First-principles data

Task: estimate the DFT-r2SCAN result for the (110) surface of HfAg4Zn5 [P4/mmm] (6.5 Å film).
Answer: specific surface energy 1.18 J/m²